Formula	Symmetry	Theory	Average volume per atom [Å3/atom]
Cd₄Be₂SeTe₅	#156	r2SCAN	30